orthorhombic Sr2MgSe3 (Immm) | GGA-PBEsol (remark: without LO-TO splitting) | top zone-centre optical mode: 210 cm^-1
monoclinic Rb2CaThO4 (P2/m), +3.6% biaxial strain in the (010) plane | optB86b-vdW | total energy per atom referenced to zero strain: 18.97 meV/atom | average in-plane stress (tensile positive): 4.503 GPa